| formula | case | theory | remark | result |
|---|---|---|---|---|
| nitrogen-on-oxygen substitutional defect in InGaZnO$_4$ (amorphous, 270 K/ps cooling) | - | r²SCAN | a learned potential made the glass; not checked against measurements, and a related check on crystals missed | standard deviation over sites of the transition level (+1/-1) 0.29 eV; standard deviation over sites of the transition level above valence band (+1/-1) 0.28 eV |
| bare Mo(110) | reaction Mo(NMe2)4 → Mo(NMe2)3* + NMe2* (Mo(NMe2)4 = tetrakis(dimethylamido)molybdenum) at a full inhibitor layer of acetylacetone (enol) (bound by Hacac → C5H7O2* + ½ H2; 3.3 per nm²), less one molecule per cell,, 1.54 nm² cell, gas at 10 Pa | transition-state theory on r2SCAN+rVV10 | not checked against measurements; a product has no bond to the surface, and might desorb; a structure isn't fully relaxed; from a constrained structure, not a true saddle; the product can fall back, so it assumes a further step that takes 1 s; with estimated vibrations | log10 of the net rate per site in s⁻¹, ignoring competing reactions (150 °C) -15.7; log10 of the net rate per site in s⁻¹, ignoring competing reactions (250 °C) -16.0; log10 of the net rate per site in s⁻¹, ignoring competing reactions (350 °C) -16.2 |